{"formula": "monoclinic BaHfAsPO8", "sg": "No. 8", "xc": "DFT-r2SCAN", "ΔE_mix vs. C2/m BaHfP2O8 and C2/m BaHfAs2O8 [meV atom⁻¹]": 4.275}